Calculated properties

crystal; symmetry; case; method; remark; work function [eV]; observed
Re₂Ni₄GaAl; C2/m; (100) facet, 3.5 Å thick film; DFT-PBEsol; -; 4.77; -
Sc4SSe3Te2; -; As substituting for Te in a sheet, 1 in 4; DFT-r2SCAN; doubtful; 5.92; -
body-centered tetragonal indium; -; (110) facet, 19.5 Å thick film; DFT-r2SCAN; -; 4.10; In (tetragonal, In type, I4/mmm): work function 4.08 eV
CaF2-type nickel disilicide; -; (111) facet, 12.4 Å thick film; DFT-r2SCAN; -; 4.63; NiSi2 (Fm-3m): work function 5.03 eV
zirconium mononitride; P6₃/mmc; (10-10) facet, 11.0 Å thick film; WC; -; 3.37; ZrN (Fm-3m): work function 3.9 eV
vanadium(III) oxide chloride; -; neutral v_V center in a sheet, 24 atoms per supercell; DFT-PBEsol; doubtful; 5.61; -
SnMgTiTe4; -; neutral Sn-on-Mg antisite in a sheet, 28-atom cell; DFT-PBE; doubtful; 4.85; -
PdCoOSe; R3m; (11-20) surface, 4.8 Å film; DFT-PBE; -; 5.02; -
molybdenum tetraboride; Immm; (110) facet, 7.6 Å thick film; DFT-PBEsol; -; 5.10; -
rhenium; P6₃/mmc; (0001) facet, 11.2 Å thick film; DFT-PBEsol; -; 4.80; Re (hcp, P63/mmc): work function 5.5 eV ((0001) face, highest reported value)
MnP-type platinum monogermanide; -; (100) facet, 8.7 Å thick film; DFT-PBEsol; -; 4.87; -
orthorhombic tungsten diphosphide; -; (010) facet, 22.4 Å thick film; DFT-PBEsol; -; 4.97; -
TaWGe2Si2; Amm2; (010) surface, 4.6 Å film; DFT-PBEsol; -; 4.55; -
Nb₂SC MAX phase; -; (11-20) facet, 6.5 Å thick film; DFT-PBEsol; -; 4.10; -
rocksalt scandium monoselenide; Fm-3m; (001) facet, 10.8 Å thick film; DFT-PBEsol; -; 3.31; -
WMoTe₄; -; P_Te center (site 2 of 4) in a sheet, dopant: P, 12.5%; DFT-r2SCAN; doubtful; 4.81; -